Simulation summary

Formula & Case & Functional & Remark & Desorption energy of the gaseous product [eV] \\
\hline
α-cristobalite SiO$_{2}$(101) slab with a surface concentration of 4.9 F atoms per nm² & etch step (*O)2SiF2 + HF(g) + H2O(g) → (*O)SiF3 + *OH + H2O(g) (HF breaking the Si-O back bond, with H2O as the proton's relay; once the site has reacted with 1 HF), 1.63 nm² supercell & rev-vdW-DF2//r²SCAN+rVV10 & not checked against measurements; a better way to the gas may need less & 0.45 \\
stepped Si(001)-2x1:Cl surface, SB steps, rebonded edge structure & reaction PH3(g) + Cl* → PH2* + HCl(g) (exchange with a surface group; the two bonds swap partners) at a surface Si atom that is rebonded to a step, 4.73 nm² supercell & r²SCAN+rVV10 & not checked against measurements; includes a rearrangement after desorption & -0.07 \\
Si0.5Ge0.5(100)-(2×1), with one H on each dimer atom & reaction Si-H* + SiH(NMe2)3 → Si-SiH(NMe2)2* + HNMe2 (ligand exchange on a hydrogen-ended surface), 1.22 nm² cell & rev-vdW-DF2//r²SCAN+rVV10 & not checked against measurements; includes a rearrangement after desorption; one random arrangement of the alloy & -0.19 \\